First-principles data

- zirconium trisulfide [P2_1/m, monoclinic], -2% (001) biaxial strain: DFT-LDA strain energy per atom 8.248 meV atom⁻¹, half-trace of the in-plane stress tensor (compression negative) -3.506 GPa
- NaAgO [I4/mmm], +1% uniaxial strain along [001]: DFT (PBE) strain energy per atom 0.266 meV atom⁻¹, uniaxial normal stress (compression negative) 0.588 GPa
- cubic zinc sulfide, +2% (001) biaxial strain: DFT (PBE) strain energy per atom 4.302 meV atom⁻¹, half-trace of the in-plane stress tensor (compression negative) 1.681 GPa
- 2H-SiGe, +2% strain applied along the [1-100] axis: PET-MAD-S 1.6 (machine-learned potential) strain energy per atom 3.282 meV atom⁻¹, uniaxial normal stress (compression negative) 2.504 GPa
- Zr4CN3 [R-3m, rhombohedral], +2.4% (0001) biaxial strain: PET-OMat-S (machine-learned potential) strain energy per atom 18.66 meV atom⁻¹, half-trace of the in-plane stress tensor (compression negative) 9.916 GPa
- lead(II) oxide, sheet, ε_biax = +3% in plane: DFT (PBEsol) strain energy per atom 11.64 meV atom⁻¹, average in-plane stress σ2D (+ tensile, − compressive) 1.464 N/m
- Si3C [P3m1, trigonal], +0.8% (0001) biaxial strain: SevenNet-0 (machine-learned potential) (remark: doubtful: it relaxed to a cell whose proportions differ from the given one's by over 8%) strain energy per atom 0.396 meV atom⁻¹, half-trace of the in-plane stress tensor (compression negative) 0.584 GPa
- HfZrN2 [C2/m, monoclinic], uniaxial ε_[010] = -3.6%, ε⊥ = 0: CHGNet 0.3.0 (machine-learned potential) strain energy per atom 14.07 meV atom⁻¹, uniaxial normal stress (compression negative) -11.02 GPa
- MgCuO2 [P-6m2, hexagonal], +2% (0001) biaxial strain, out-of-plane dimension fixed: DFT (PBEsol) (remark: doubtful) strain energy per atom 5.984 meV atom⁻¹, half-trace of the in-plane stress tensor (compression negative) 5.328 GPa
- potassium chloride, -2.4% (001) biaxial strain: PBE+D3(BJ) strain energy per atom 6.306 meV atom⁻¹, half-trace of the in-plane stress tensor (compression negative) -1.460 GPa
- Ti3NbC4 [P-43m], +2% uniaxial strain along [110], other dimensions held: GFN1-xTB (tight binding) strain energy per atom 3.422 meV atom⁻¹, uniaxial normal stress (compression negative) 4.163 GPa
- TiMo [Cmmm], +3% uniaxial strain along [001]: EAM (force field) (remark: doubtful: it relaxed to a cell whose proportions differ from the given one's by over 8%) strain energy per atom 10.02 meV atom⁻¹, uniaxial normal stress (compression negative) 6.433 GPa
- potassium cobalt fluoride [P4/mmm, tetragonal], +0.8% strain applied along the [110] axis: MACE-MPA-0 (machine-learned potential) strain energy per atom 0.197 meV atom⁻¹, uniaxial normal stress (compression negative) 0.557 GPa
- zirconium titanate [I-4m2, tetragonal], -2% (001) biaxial strain: DFT (PBEsol) strain energy per atom 8.446 meV atom⁻¹, half-trace of the in-plane stress tensor (compression negative) -5.189 GPa
- WMo2S6 [P3m1], -1% uniaxial strain along [11-20]: PET-OMAD-S+D3(BJ) (machine-learned potential) strain energy per atom 1.252 meV atom⁻¹, uniaxial normal stress (compression negative) -2.428 GPa
- HfZr2S6 [P-3m1], -2.4% biaxial strain in the (10-10) plane: DFT-LDA strain energy per atom 12.89 meV atom⁻¹, half-trace of the in-plane stress tensor (compression negative) -4.691 GPa
- YScAl2O6 [P-3m1], -1.2% biaxial strain in the (10-10) plane: DFT (PBEsol) strain energy per atom 3.178 meV atom⁻¹, half-trace of the in-plane stress tensor (compression negative) -3.719 GPa
- Al6P2As3Sb [Cm], +1.6% uniaxial strain along [001], other dimensions held: GFN1-xTB (tight binding) strain energy per atom 2.341 meV atom⁻¹, uniaxial normal stress (compression negative) 2.095 GPa
- CdZnTe2 [R3m, rhombohedral], sheared by +3.38% between the [1-100] and [11-20] axes: SevenNet-l3i5 (machine-learned potential) strain energy per atom 2.009 meV atom⁻¹, shear stress 0.579 GPa
- Mg6CdZnO8 [P2/m, monoclinic], +1% (010) biaxial strain: r2SCAN meta-GGA strain energy per atom 2.029 meV atom⁻¹, half-trace of the in-plane stress tensor (compression negative) 3.540 GPa
- Ga5AlP5As [Cm], +0.5% biaxial strain in the (001) plane: GFN1-xTB (tight binding) strain energy per atom 0.372 meV atom⁻¹, half-trace of the in-plane stress tensor (compression negative) 0.519 GPa
- Hf2Zr3N5 [R-3m, rhombohedral], +3% (0001) biaxial strain: PET-MAD-S 1.6 (machine-learned potential) strain energy per atom 24.05 meV atom⁻¹, half-trace of the in-plane stress tensor (compression negative) 10.71 GPa
- ZrTiPb2 [Pmma, orthorhombic], +3% strain applied along the [100] axis: DFT (PBE) (remark: doubtful) strain energy per atom 4.175 meV atom⁻¹, uniaxial normal stress (compression negative) 1.902 GPa
- cubic antiperovskite Ca3SbN, +2% strain applied along the [110] axis: DFT (PBE) strain energy per atom 3.286 meV atom⁻¹, uniaxial normal stress (compression negative) 2.229 GPa